L12 Pt3In [Pm-3m], (111) surface plane, 9.2 Å thick layer by r2SCAN meta-GGA -> surface energy 1.44 J/m²
Pd (palladium), (311) surface plane, 5.8 Å thick layer by vdW-DF-C09 (remark: doubtful: it includes the strain energy of another functional's geometry) -> surface energy 2.27 J/m² [measured: Pd (fcc, Fm-3m): mean surface energy 2.1 J/m²]
RbHgTlCl6 [P312], (11-20) surface, 10.2 Å film by HISS (remark: doubtful: it includes the strain energy of another functional's geometry) -> surface energy 0.10 J/m²
ScPt2Zn [P4/mmm], (110) surface, 9.3 Å film by DFT (PBEsol) -> surface energy 1.28 J/m²
TaWCr2 [Fm-3m], (110) surface, 4.3 Å film by rev-vdW-DF2 (remark: doubtful: it includes the strain energy of another functional's geometry) -> surface energy 3.22 J/m²
V2Pd intermetallic [P4/nmm], (100) surface plane, 7.4 Å thick layer by PET-OMat-S (machine-learned potential) -> surface energy 2.26 J/m²
In2Ga2STe5 [Cm], (010) surface plane, 8.3 Å thick layer by PET-OMat-S (machine-learned potential) -> surface energy 0.19 J/m²
TaMo5 intermetallic [P-3m1], (11-20) surface plane, 8.9 Å thick layer by r²SCAN+SOC (remark: doubtful: it includes the strain energy of another functional's geometry) -> surface energy 3.03 J/m²
LaPdZnGe2 (lanthanum palladium zinc germanide) [I-4m2], (100) surface plane, 4.2 Å thick layer by HSE06 hybrid DFT (remark: doubtful: it includes the strain energy of another functional's geometry) -> surface energy 1.25 J/m²
RbMo3Se3 (rubidium molybdenum selenide) [P6_3/m], (0001) surface plane, 8.9 Å thick layer by r²SCAN+D3(BJ)-ATM -> surface energy 1.06 J/m²
Sr2MgSb2 (strontium magnesium antimonide) [Cmc2_1], (110) surface plane, 9.2 Å thick layer by DFT-LDA (remark: doubtful: it includes the strain energy of another functional's geometry) -> surface energy 0.85 J/m²
LaZn3Al intermetallic [I4mm], (100) surface plane, 4.3 Å thick layer by DFT (PBEsol) -> surface energy 1.28 J/m²
Mg2Cd3S5 (magnesium cadmium sulfide) [Imm2], (100) surface plane, 8.1 Å thick layer by DFT (PBEsol) -> surface energy 0.50 J/m²
LaRhNiSnAs [P4/nmm], (101) surface plane, 11.9 Å thick layer by DFT (PBEsol) -> surface energy 1.10 J/m²
Pb4SnSe5 [C2/m], (100) surface, 12.4 Å film by DFT-LDA (remark: doubtful: it includes the strain energy of another functional's geometry) -> surface energy 0.54 J/m²
CdSn4Te5 (cadmium tin telluride) [I4/mmm], (001) surface plane, 15.5 Å thick layer by DFT (PBEsol) -> surface energy 0.24 J/m²
Ti2Co2Pd intermetallic [P4/mbm], (100) surface plane, 10.1 Å thick layer by DFT (PBEsol) -> surface energy 2.39 J/m²
KRhF6 (potassium rhodium fluoride) [R-3m], (11-20) surface plane, 3.8 Å thick layer by r2SCAN meta-GGA -> surface energy 0.12 J/m²
BaPdNiZn intermetallic [R3m], (11-20) surface plane, 6.5 Å thick layer by N12 (remark: doubtful: it includes the strain energy of another functional's geometry) -> surface energy 0.91 J/m²
Ti2HgBr4 (titanium mercury bromide) [C2/m], (010) surface plane, 5.2 Å thick layer by PET-OMat-S (machine-learned potential) -> surface energy 0.15 J/m²
CaAg2ZnF8 [C2/m], (010) surface, 10.3 Å film by DFT-LDA (remark: doubtful: it includes the strain energy of another functional's geometry) -> surface energy 0.47 J/m²
FeRh5Ga4 [P4/mmm], (110) surface, 8.4 Å film by AM05 (remark: doubtful: it includes the strain energy of another functional's geometry) -> surface energy 1.73 J/m²
ZrAuCu intermetallic [I4mm], (100) surface plane, 8.5 Å thick layer by mBEEF (remark: doubtful: it includes the strain energy of another functional's geometry) -> surface energy 1.75 J/m²
TlFeBr4 (thallium iron bromide) [Pnna], (001) surface plane, 15.2 Å thick layer by r2SCAN meta-GGA (remark: not the ground state) -> surface energy 0.06 J/m²